r2SCAN meta-GGA run on HfZrO4 in #65, sodium dopant on a hafnium site (remark: this charge state isn't settled) finished: Bader charge of the Na atom (defect charge +1) = 0.87 e